At the r²SCAN level, monoclinic NiPd (C2/m) shows a Ni local moment of 0.97 μ_B and a Pd local moment of 0.26 μ_B.
At the r²SCAN level, orthorhombic RhPd3Zn4 (Pmmm) shows an average volume per atom of 13.7 A^3/atom.